formula & symmetry & case & theory & remark & volume per atom [Å^3/atom] \\
\hline
AlBAs$_2$ & R3m & +3% strain applied along the [0001] axis & LDA & - & 18.2 \\
SrSnHf$_2$O$_6$ & P4/mmm & - & PBEsol & - & 13.7 \\
KLaIrO$_4$ & I4mm & ε$_{biax}$ = +1.5% in the (110) plane & PBEsol & - & 13.8 \\
Pt3PdSi4 & Pm & -1.5% uniaxial strain along [100] & PBEsol & - & 14.7 \\
Ba$_2$SrTi$_3$O$_9$ & Cmmm & P = 5 GPa & PBEsol & - & 12.0 \\
V$_3$PdCu$_3$Mg & P4mm & - & LDA & - & 12.8 \\
La2GaAlSe6 & C2/m & - & MACE-MPA-0 (machine-learned potential) & doubtful: it relaxed to a cell whose proportions differ from the given one's by over 8% & 25.5 \\
Hf$_3$SiO$_8$ & P$\bar{4}$3m & - & MACE-MPA-0+D3(BJ) (machine-learned potential) & - & 10.4 \\